| crystal | space group | functional | remark | result | measured |
|---|---|---|---|---|---|
| GeSi2C2Sn | Cm | PET-OMat-S (machine-learned potential) | - | shear modulus (Hill average) 76.47 GPa; Young's modulus (Hill average) 188.7 GPa | - |
| zinc blende CdS | #216 | PBEsol+D3(BJ) | - | shear modulus (Hill average) 16.45 GPa; Young's modulus (Hill average) 45.67 GPa; elastic constant C11 80.74 GPa; elastic constant C12 62.06 GPa; elastic constant C44 24.01 GPa; Poisson's ratio (Hill average) 0.389 | CdS (P63mc): shear modulus = 15 GPa, Young's modulus = 45 GPa; CdS (hexagonal, P63mc): Poisson's ratio = 0.38 (293 K, polycrystal average from single-crystal data) |
| Ga2Al4As2PSb3 | Pm | PET-OMat-S (machine-learned potential) | - | shear modulus (Hill average) 32.96 GPa; Young's modulus (Hill average) 82.62 GPa; highest zone-centre vibration of the computed cell 394.1 cm⁻¹; energy of mixing from Ga2Al4As3Sb3 and Ga2Al4P3Sb3 in the Pm structure 1.708 meV/atom; Poisson's ratio (Hill average) 0.254; Vickers hardness (empirical estimate) 4.976 GPa | - |
| MgCd3Se2Te2 | #156 | SevenNet-0 (machine-learned potential) | - | shear modulus (Hill average) 10.95 GPa; Young's modulus (Hill average) 29.99 GPa; elastic constant C11 50.96 GPa; elastic constant C12 31.54 GPa; elastic constant C13 29.08 GPa; elastic constant C33 64.36 GPa | - |
| Mo12CoPtAl2 | #202 | EAM (force field) | - | shear modulus (Hill average) 100.4 GPa; Young's modulus (Hill average) 260.7 GPa; highest zone-centre vibration of the computed cell 336.3 cm⁻¹; energy of mixing from Mo6PtAl and Mo6CoAl in the Pm-3 structure -1.470 meV/atom | - |
| PtNiGeSi | #31 | PBEsol | - | shear modulus (Hill average) 71.59 GPa; Young's modulus (Hill average) 188.3 GPa | - |
| SrPbSi2O6 | #123 | MACE-MPA-0 (machine-learned potential) | - | shear modulus (Hill average) 111.5 GPa; Young's modulus (Hill average) 276.6 GPa; elastic constant C11 393.5 GPa; elastic constant C12 -7.69 GPa; elastic constant C13 147.8 GPa; elastic constant C33 235.7 GPa | - |
| Zn2PBr | P3m1 | PBE+D3(BJ) | doubtful | shear modulus (Hill average) 12.14 GPa; Young's modulus (Hill average) 32.86 GPa; elastic constant C11 86.04 GPa; elastic constant C12 57.85 GPa; elastic constant C13 10.50 GPa; elastic constant C33 46.19 GPa | - |